First-principles data

* (101) surface of α-cristobalite SiO2 with a single-silanol density of 4.9 nm⁻², C atom (in C2H5Cl3Mo; bonded to 3 H and C) of the adsorbed product of the step O-MoCl4* + BEt3 → O-MoEtCl3* + BEt2Cl (earlier: MoCl5 binds at O-H and loses Cl as HCl), surface concentration Γ = 0.61 nm⁻²: r2SCAN ΔSCF on r2SCAN+rVV10 geometries (remark: its lab check passed, but had no case like this; the product may have lower forms) C 1s BE (vs. E_vac of the adsorbate-free surface, one-point calibration to experiment) 290.54 eV
* pristine ruthenium (0001) substrate, C atom (bonded to H and 2 C, and to Ru of the surface; one of 3 alike) of intact adsorbed aniline, surface concentration Γ = 0.99 nm⁻²: PBEsol ΔSCF on r2SCAN+rVV10 geometries (remark: its lab check passed, but had no case like this) C 1s core-level binding energy relative to EF (calibrated against one experimental peak) 284.63 eV
* monoclinic HfO2(-111) hydroxylated to 2.3 bridged and 2.3 terminal OH groups/nm², C atom (in C6H16HfN2; bonded to 3 H and N; C-N 1.47 Å) of the adsorbed product of the step O-H* + O-Hf(NEtMe)3* → (O)2Hf(NEtMe)2* + HNEtMe (earlier: Hf(NEtMe)4 binds at O-H and loses NEtMe as HNEtMe), surface concentration Γ = 0.76 nm⁻²: HSE06 ΔSCF on r2SCAN+rVV10 geometries (remark: its lab check passed, but had no case like this; the product may have lower forms) C 1s BE (vs. E_vac of the adsorbate-free surface, one-point calibration to experiment) 289.82 eV